{"formula": "tetragonal Al6PAs5", "sg": "P-4m2", "xc": "HSE06", "calculated VBM–CBM gap [eV]": 2.1}
{"formula": "RbMgP", "sg": "P4/nmm", "xc": "BLYP", "calculated VBM–CBM gap [eV]": 1.2}
{"formula": "tetragonal Li2TlGaTe4", "sg": "I-4", "case": "ε_[001] = -1%, uniaxial", "xc": "HSE06", "calculated VBM–CBM gap [eV]": 1.7}
{"formula": "LaNi2Al3", "sg": "P6/mmm", "xc": "LDA (VWN)", "calculated VBM–CBM gap [eV]": 0.0}